DFT results

1. LiTaO3 (space group P213): r2SCAN lithium electric field gradient (Vzz) 0.04 ×10²¹ V/m², quadrupole asymmetry parameter for lithium 0.00, unsigned quadrupole coupling constant (QCC) of Li 0.038 MHz, highest-frequency Li NQR line 0.019 MHz, tantalum electric field gradient (Vzz) -22.1 ×10²¹ V/m², quadrupole asymmetry parameter for tantalum 0.00
2. CdInVCl6 (space group C2): HSE06 magnitude of the largest V magnetic moment within atomic spheres 1.76 Bohr magnetons
3. BaBiBSe₄ (space group P2₁/m): HSE06 theoretical energy band gap 1.81 eV
4. RbMnVCl6 (space group C2): r2SCAN+U+rVV10 shifted to the HSE06 gap theoretical blueshift of the absorption onset from the bandgap 0.13 eV, direct absorption onset at α = 10 μm⁻¹ 5.52 eV, direct-transition absorption coefficient α(589 nm) 0.00 per μm, limiting efficiency of a 0.5-micrometre-thick solar cell based on the direct absorption spectrum 5.0 %
5. CaPd₄Zn₂Al (space group R-3m): r2SCAN elastic modulus c11 180 GPa, elastic modulus c12 101 GPa, elastic modulus c13 58.7 GPa, elastic modulus c33 63.7 GPa, elastic modulus c44 24.0 GPa, elastic modulus c14 -21.3 GPa
6. TiTaMoRu (space group F-43m): r2SCAN real part ε1 of the complex permittivity for 633 nm light 7.8, imaginary part of the dielectric constant at a wavelength of 633 nm 40
7. YAu2Ga (space group R-3m): r2SCAN R at λ = 450 nm 36 %, R at λ = 550 nm 70 %, R at λ = 633 nm 77 %, R at λ = 650 nm 78 %
8. Sc₂O₂IBr (space group C2/m): r2SCAN+rVV10 shifted to the HSE06 gap refractive index n at 589 nm for polarisation normal to (100) 2.09, refractive index along the b axis at 589 nm 2.15, index of refraction for c-polarized light (589 nm) 2.19
9. ScZrCu4Al2 (space group P4/mmm): r2SCAN real part ε1 of the complex permittivity for 633 nm light -0.15, imaginary part of the dielectric constant at a wavelength of 633 nm 15
10. Y₂CoGaC (space group P4/mmm): r2SCAN average Bader charge of Y 1.66 e, average Bader charge of Co -0.11 e, average Bader charge of Ga -1.49 e, average Bader charge of C -1.71 e
11. Ni₂PdGe₂ (space group Immm): r2SCAN unscreened plasma energy of the conduction electrons 5.47 eV, lowest of the three principal unscreened plasma energies 4.43 eV, lowest plasmon excitation energy 18.38 eV, −Re(ε)/Im(ε) at a wavelength of 633 nm 0.15, solar absorptivity of the opaque material 42 %, T_vis of a 10 nm film 30 %
12. NaSr2NpO6 (space group P21/c): r2SCAN ΔEf -2.91 eV atom⁻¹
13. calcium metagermanate (CaGeO₃) (space group P-1): r2SCAN nearest-neighbour bond length d(Ge–O) 1.71 Å, nearest-neighbour bond length d(Ca–O) 2.25 Å
14. Rh₅Zn₂Sn (space group I4/mmm): r2SCAN average Bader charge of Rh -0.35 e, average Bader charge of Zn 0.42 e, average Bader charge of Sn 0.93 e
15. BaZn₃Sn₃ (space group R-3m): r2SCAN Fermi-level density of states 0.37 per eV per atom
16. BaPtGa₃ (space group I4mm): r2SCAN spectral extent of optical hyperbolicity 0.00 eV, interband ε2 averaged over 800–2500 nm 37